Compound & Symmetry & Theory & Computed lowest direct energy gap at the G0W0 level including spin–orbit interaction [eV] & Smallest vertical gap minus band gap by single-shot GW including spin-orbit effects [eV] \\
\hline
La3NS3 & Pnma & G0W0@r2SCAN (with r2SCAN's spin-orbit coupling added) & 2.40 & 0.06 \\